First-principles data

Task: estimate the r²SCAN+rVV10 result for the etch step (*O)SiF3 + H2O(g) → *OH + SiF3(OH)(g) (H2O breaking the last Si-O back bond; once the site has reacted with 1 HF) on amorphous SiO2 with 4.1 F per nm² (at the Si that starts bonded to F at 1.56, F at 1.57, F at 1.57 and O at 1.61 Å, whose 1.61 Å bond breaks, 1.45 nm² cell) (remark: one patch of a glass that a learned potential made; one site of one small amorphous model; the surface is metastable, as it has a lower form).
Answer: length of the newly formed O–H bond in the product 0.96 angstrom